Compound	Space group	Functional	Remark	Energy of mixing from Si and Sn in the R-3 structure [meV/atom]
SnSi	P1	DFT (LDA)	doubtful: it includes the strain energy of another functional's geometry	113.1
SnSi₃	P1	DFT (r2SCAN)	doubtful: it includes the strain energy of another functional's geometry	95.40